CCSD(T)//ωB97X-D3(BJ) run on SnOCl₂ → SnCl₂ + O (gas phase) (remark: not checked against measurements) finished: bond dissociation energy (BDE) at 0 K = 2.38 eV
ωB97M-V//r²SCAN+rVV10 run on clean wurtzite ZnO(10-10) surface, ligand transfer O* + Hhfac → O-H* + hfac*, which hands hfac to a top Zn atom (originally bonded to 3 O), 1.34 nm² cell (remark: not checked against measurements) finished: E_ads before reaction (negative = bound) = -1.32 eV, energy change from the separated reactants to the product = -2.53 eV, reaction energy (from the separated reactants to the product, in the surface's lowest form found) = -2.72 eV
ωB97M-V/C-PCM//B3LYP-D4 run on reaction of liquid water with Si(GeH₃)F₂-H (a cluster model of SiGe) that breaks the Si-H bond, 3 further explicit waters, in pure water, associative path (remark: this method missed its lab check) finished: ΔG‡ at 25 °C (maximum rise in G from the reactants or any prior minimum) = 73.0 kJ/mol, log10 of the Eyring rate constant per bond (s⁻¹) in pure water at 25 °C = 0.0
DFT-r2SCAN run on cubic GaP, Zn_Ga-O_P pair, charge 0, C3v symmetry, local vibrational mode: the 2nd highest of 2, in a phonon gap finished: mode kinetic energy fraction on the defect O = 0.66, squared amplitude of the normalized mass-weighted eigenvector on a Ga atom 2.02 Å from the defect O, largest of 3 such values = 0.06, squared amplitude of the normalized mass-weighted eigenvector on a Ga atom 2.02 Å from the defect O, 2nd largest of 3 such values = 0.06, squared amplitude of the normalised mass-weighted eigenvector on a Ga atom 2.02 Å from the defect O, 3rd largest of 3 such values = 0.06, displacement angle θ relative to ⟨111⟩ (defect O) = 0 deg
ωB97M-V//ωB97X-D3(BJ) run on gaseous AlH(NHMe), name: hydrido(methylamido)aluminium finished: energy of the relaxed cation relative to the cation at the neutral geometry = -0.88 eV, change in anion energy upon geometry optimization from the neutral structure = -0.33 eV
DFT-HSE06 run on diffusion of the O self-interstitial in bulk monoclinic ZrO2, charge -2 (remark: not checked against measurements; no finite-size charge correction) finished: activation energy for migration = 0.22 eV
DFT-PBEsol run on Ca+W co-substituted ZrO₂ with the tetragonal P42/nmc structure (cation-site fractions: 6.25% Ca, 6.25% W), stress-free, one quasi-random Zr28Ca2W2O64 cell (remark: not checked against measurements) finished: orientationally averaged ε_∞ = 5.53
RPBE//rev-vdW-DF2 run on AlBr₃ adsorbate on W(110) (remark: the same calculation in rev-vdW-DF2 missed its lab check on binding energies; a pose with a barely broken bond is lower; some starts fell apart, so it may be short-lived) finished: Gibbs adsorption energy within the harmonic approximation at 200 °C and 10 Pa = -0.23 eV, Gibbs adsorption energy within the harmonic approximation at 300 °C and 10 Pa = 0.03 eV, Gibbs adsorption energy within the harmonic approximation at 400 °C and 10 Pa = 0.28 eV
PBE0-D3(BJ)/SMD//B3LYP-D4 run on Si–C bond-breaking reaction of SiF₃-CH(SiH₃)₂ (a cluster modeling SiC or SiCO) with HF₂⁻ in water, 3 further explicit waters, etchant at 1 mol/L, associative path (remark: this method missed its lab check) finished: ΔG‡ at 25 °C (maximum rise in G from the reactants or any prior minimum) = 106.4 kJ/mol, log10(k_Eyring/s⁻¹) per bond at 25 °C with 1 mol/L etchant = -5.8
transition-state theory on optB88-vdW//r²SCAN+rVV10 run on methylated a-SiO₂ (SiOCH model) with 2.8 Si-CH₃ and 1.4 OH per nm², reaction [CH2O3S]H* + RuO4 → [CH2O3S]ORuO2(OH)* at a full inhibitor layer of methanesulfonic acid (bound by MeSO3H + OH* → CH3SO3* + H2O; 0.7 per nm²), 1.45 nm² cell, gas at 10 Pa (remark: not checked against measurements; an unconfirmed saddle; one patch of a glass that a learned potential made; the slab may have a lower form; with estimated vibrations) finished: log10(net TOF / s⁻¹) at 150 °C, without competing reactions = -12.1, log10(net TOF / s⁻¹) at 250 °C, without competing reactions = -9.8, log10(net TOF / s⁻¹) at 350 °C, without competing reactions = -8.6
r²SCAN+rVV10 run on perovskite SrTiO₃:La,Al (1 La_Sr + 1 Al_Ti per 4 f.u.), lowest arrangement found, (111) film at 0% biaxial strain, space group P1, pseudocubic axes a ≤ b ≤ c (remark: not checked against measurements; for one orientation of the dopants) finished: length of lattice vector a = 3.856 Å, unit cell parameter b = 3.857 Å, c-axis lattice constant = 3.882 Å, formula unit volume V_fu = 57.74 Å^3, average cation–anion–cation bond angle between linked octahedra = 172.1 deg, greatest deviation of any interaxial angle from 90° = 0.3 deg
r²SCAN+rVV10 run on single Au adatom on Si(111), with one CH3 on each top Si atom, unreacted with the surface (remark: this method missed its lab check; may include a change of the surface itself) finished: binding energy relative to the free atom (positive = bound) = 0.43 eV
detailed balance with unit sticking on rev-vdW-DF2 run on CH₂CCO adsorbate on Rh(111) (remark: this method missed its lab check on binding energies) finished: log10 of the rate constant for desorption in s⁻¹ at 200 °C = -14.7, log10 of the rate constant for desorption in s⁻¹ at 300 °C = -9.0, log10 of the rate constant for desorption in s⁻¹ at 400 °C = -5.0
LAK on r²SCAN geometries run on amorphous multicomponent oxide with In, Ga and Zn cations in a mole ratio of 4:1:1, O atom (bonded to 3 In and 1 Ga; 2.45 Å from the defect) at an O vacancy holding one H (charge +1; as H on metal; the missing O was bonded to 2 In and 2 Ga; nearest metals Ga at 1.8 Å, Ga at 2.0 Å, In at 2.3 Å, In at 2.4 Å and Ga at 3.4 Å) (remark: such values missed their lab check; a learned potential made the glass) finished: oxygen-17 quadrupolar coupling C_Q = 3.08 MHz
DFT-r2SCAN run on a-InGaZnO₄ at a low density of 5.24 g/cm³, O atom (bonded to 1 In and 2 Ga; 2.97 Å from the defect) at an O vacancy holding two H (charge 0; as two H on metals; the missing O was bonded to 2 Ga and 1 Zn; nearest metals Ga at 1.9 Å, Zn at 2.1 Å, Ga at 2.2 Å, In at 3.4 Å and Ga at 3.7 Å) (remark: not checked against measurements; a learned potential made the glass; with the core hole its sign may differ) finished: initial-state O 1s core-level binding energy shift relative to the O average in the defect-free film = 0.20 eV, initial-state oxygen 1s core-electron binding energy minus that of the same atom without the defect = 0.12 eV
RPBE//rev-vdW-DF2 run on Mo(CH3C(CH2)(CH3)N)((CH3)3CN) adsorbed on Mo(321) (remark: the same calculation in rev-vdW-DF2 missed its lab check) finished: E_form using solid Mo and CH₄, NH₃ and H₂ gases as references = 5.55 eV
LAK on r²SCAN geometries run on amorphous multicomponent oxide with In, Ga and Zn cations in a mole ratio of 10:1:1, In atom (neighbours O at 2.15, 2.17, 2.18, 2.18, 2.22 and 2.22 Å; nearest metal In at 3.14 Å; 2.91 Å from the defect) at interstitial H (charge +1; as a hydroxyl; nearest metals In at 2.5 Å, In at 2.6 Å, In at 2.8 Å, In at 2.9 Å and In at 2.9 Å) (remark: such values missed their lab check, which had only other elements; a learned potential made the glass; the structure isn't a minimum in HSE06; includes a lasting rearrangement of the glass; the sign means little, as η is near 1) finished: C_Q(¹¹⁵In) = 78 MHz, quadrupolar asymmetry = 0.98
r²SCAN-D4//ωB97X-D3(BJ) run on gaseous [CuF]2, name: copper monofluoride dimer (remark: not checked against measurements) finished: adiabatic ionisation energy = 8.80 eV, vertical EA = 2.20 eV, EA_ad = 2.25 eV, first VDE of the corresponding monoanion = 2.55 eV
rev-vdW-DF2 with HSE06 band edges run on Te-I, Naᵢ defect, with the pure elements as reservoirs (remark: an unsure finite-size correction; a lower state may be missing; not checked against measurements) finished: formation energy ΔE_f with the Fermi level at the center of the bandgap = -0.52 eV, preferred defect charge q with the electron chemical potential at mid-gap = 1 e
r²SCAN-D4/SMD//B3LYP-D4 run on Si-O bond cleavage in Si(OH)F₂-OH by HF in aqueous solution, 3 further explicit waters, etchant at 1 mol/L, associative path (remark: this method missed its lab check) finished: ΔG‡ at 25 °C (maximum rise in G from the reactants or any prior minimum) = 25.7 kJ/mol, log10(k_Eyring/s⁻¹) per bond at 25 °C with 1 mol/L etchant = 8.3
transition-state theory on HSE06-D3(BJ)//r²SCAN+rVV10 run on non-crystalline Si₃N₄ with 4.3 surface NH₂ and 4.3 surface NH per square nanometer, reaction Mo(CO)6 → MoC6O6(NH2)* (in which the surface's Si-N bond parts, with what it took from the surface in brackets) at a full inhibitor layer of hexafluoroacetylacetone (enol) (bound by Hhfac + NH2* → C5HO2F6* + NH3; 1.7 per nm²), 1.16 nm² cell, gas at 10 Pa (remark: not checked against measurements; its edge-sharing tetrahedra may be unusually reactive; one patch of a glass that a learned potential made; the product can fall back, so it assumes a further step that takes 1 s; the slab has a lower form; with estimated vibrations) finished: log10(net TOF / s⁻¹) at 150 °C, without competing reactions = -16.3, log10(net TOF / s⁻¹) at 250 °C, without competing reactions = -13.4, log10(net TOF / s⁻¹) at 350 °C, without competing reactions = -12.8
HISS run on a regular Si-O bond near the interface of SiO2 on the polar faces of GaN, 1.3 Å into the amorphous SiO2 from interface 1, the Ga face, (0001), of GaN against SiO2, total charge 0, reaction: Si-O + H2O → Si-OH + H-O (remark: one path at one site in one model; an end point may not be fully relaxed; more than one step, with one saddle converged; not checked against measurements) finished: forward activation energy = 2.21 eV
r²SCAN with a full core hole run on amorphous InGaO_x (In/Ga = 3/1), O atom (neighbours Ga at 1.88 Å (which has 4 O), Ga at 1.91 Å (4 O), In at 2.19 Å (5 O), In at 2.55 Å (6 O); 2.25 Å from the defect) at an O vacancy (charge +2; the missing O was bonded to 4 In and 1 Ga; nearest metals Ga at 2.2 Å, In at 2.2 Å, In at 2.4 Å, In at 2.5 Å and In at 2.6 Å), 1 eV broadening, energy scale calibrated to ZnO's measured peak (remark: such values missed their lab check; a learned potential made the glass; includes a lasting rearrangement of the glass) finished: oxygen K-edge photoabsorption onset (defined by σ reaching 0.25 Mb) = 532.43 eV, absorption-weighted mean photon energy ⟨E⟩ at the O K edge from 528 to 548 eV = 538.49 eV, energy of the 1st of 2 peaks in the oxygen K-edge X-ray absorption spectrum = 534.2 eV, O K-edge absorption peak energy (2nd of 2 peaks) = 538.7 eV
r²SCAN-D4//ωB97X-D3(BJ) run on gas-phase reaction HfCl4 + Si(CH3)(OSiH3)3 → Hf(CH3)Cl3 + SiCl(OSiH3)3, second reactant: a molecular model of a methyl; surface modeled: a low-k organosilicate (remark: not checked against measurements; another of the model's groups binds in the highest saddle, which may lie too low) finished: activation enthalpy at 298 K relative to the separated reactants on the singlet surface = 132.2 kJ/mol